Computed values

## RhPoBr, atomically thin sheet
LAK results
valence band maximum below the vacuum level: 5.32 eV